First-principles data

PBEsol gives delta-HfN (remark: without LO-TO splitting) a highest zone-center phonon frequency of 511 cm⁻¹.